the reaction SiH4* → SiH3* + H* on Mo(110) precovered with 7.1 F per nm², 1.12 nm² cell; rev-vdW-DF2 (remark: this method missed its lab check on clean surfaces' barriers; the layer rearranges into a higher form than its reference, and a lower one may exist); Ea,app (from the gas-phase reactant) -1.78 eV